First-principles data

Formula & Symmetry & Case & Functional & Remark & Result \\
\hline
Heusler TiRu2Al & Fm-3m & - & HSE & - & average volume per atom 13.7 Å³/atom \\
ordered Rb0.5Na0.5TaO3 & Amm2 & constrained to the KNaTa2O6 lattice & HSE06@PBE & - & theoretical Eg (direct) 4.168 eV \\
H5NCl2 & Imm2 & shear strain of +3.6% between the [010] and [001] directions & HSE06+D3 & - & theoretical band-gap energy 6.80 eV \\
In3Al2Sb2As3 & Imm2 & - & AM05 & doubtful: it includes the strain energy of another functional's geometry & enthalpy of formation -0.20 eV per atom \\
OsBaGeO6 & P-31c & - & r²SCAN & - & ρ_calc 6.323 g/cc; avg. NN distance rNN 1.998 angstrom; unit cell dimension a 5.177 angstrom; unit-cell parameter c 11.23 angstrom \\
ordered ZrTa1.5Nb0.5N & P4mm & - & r²SCAN & - & average volume per atom 15.4 Å³/atom \\
PtS2Cl6 & P-1 & - & r²SCAN+rVV10 & doubtful & electron effective mass m* 0.82 m_e \\
AlPdCr4S8 & F-43m & parallel spin configuration & HSE & - & theoretical band-gap energy 0.00 eV \\